First-principles data

formula	symmetry	case	method	result
monoclinic K$_{2}$NbCl$_{2}$Br$_{4}$ (001) surface	C2/m, #12	11.8 Å thick film	PBEsol+DMFT	largest paramagnetic-state d-shell local moment at long times 0.936 μB; largest equal-time local magnetic moment of any d shell 1.640 μB
tetragonal CoCu$_{2}$Al$_{2}$ (110) surface	I4mm, #107	8.4 Å thick film	PBEsol+DMFT	largest paramagnetic-state d-shell local moment at long times 0.883 μB; largest equal-time local magnetic moment of any d shell 1.566 μB; quasiparticle mass renormalization 1.890
MAX-phase Ti$_{2}$GaC	-	Co dopant on a Ga site (CoGa), sublattice concentration 1/8	PBEsol+DMFT	largest paramagnetic-state d-shell local moment at long times 0.696 μB; largest equal-time local magnetic moment of any d shell 1.584 μB
Ir2Ni8Zn	C2/m	(100) surface, 12.2 Å film	PBEsol+DMFT	largest paramagnetic-state d-shell local moment at long times 0.380 μB; largest equal-time local magnetic moment of any d shell 1.049 μB; quasiparticle mass renormalization 1.770
monoclinic Pt$_{7}$Ni$_{5}$	P2/m, #10	-	PBEsol+DMFT	largest paramagnetic-state d-shell local moment at long times 0.392 μB; largest equal-time local magnetic moment of any d shell 1.071 μB
tetragonal YMnSiN (100) surface	P4/nmm, #129	7.2 Å thick film	PBEsol+DMFT	largest paramagnetic-state d-shell local moment at long times 2.849 μB; largest equal-time local magnetic moment of any d shell 3.157 μB
orthorhombic GdNi$_{4}$Ge	Cmmm, #65	-	PBEsol+DMFT	largest paramagnetic-state d-shell local moment at long times 0.070 μB; largest equal-time local magnetic moment of any d shell 1.011 μB; quasiparticle mass renormalization 1.335
Ca2CoNi3As4	C222	Fe substituting for Ni (4-fold site), 1 in 9	PBEsol+DMFT	largest paramagnetic-state d-shell local moment at long times 1.884 μB; largest equal-time local magnetic moment of any d shell 2.406 μB
A15 Mo$_{3}$Sn	-	Cr dopant on a Mo site (CrMo), sublattice concentration 1/24	PBEsol+DMFT	largest paramagnetic-state d-shell local moment at long times 0.607 μB; largest equal-time local magnetic moment of any d shell 2.190 μB
TaMnGa2	P4/mmm	-	PBEsol+DMFT	largest paramagnetic-state d-shell local moment at long times 3.090 μB; largest equal-time local magnetic moment of any d shell 3.336 μB
trigonal Hf$_{2}$TiV$_{2}$Se$_{10}$	P$\bar{3}$m1, #164	neutral Li interstitial defect (Li$_{i}$), supercell of 45 atoms	PBEsol+DMFT	largest paramagnetic-state d-shell local moment at long times 1.213 μB; largest equal-time local magnetic moment of any d shell 2.095 μB
Zr2Si	I4/mcm	Cr substituting for Zr, 6.25% Cr	PBEsol+DMFT	largest paramagnetic-state d-shell local moment at long times 1.935 μB; largest equal-time local magnetic moment of any d shell 2.923 μB